Simulation summary

Task: estimate the LDA result for Nb6Pt3CuNi2 (space group C2/m) (remark: doubtful: it includes the strain energy of another functional's geometry).
Answer: heat of formation -0.37 eV atom⁻¹

Q: What does MACE-MPA-0 (machine-learned potential) give for Ti2Pt (space group I4/mmm)?
A: The heat of formation is -0.73 eV atom⁻¹.